skutterudite-type NiSb₃
functional: DFT-r2SCAN
shear elastic modulus: 39 GPa
Young's modulus E: 101 GPa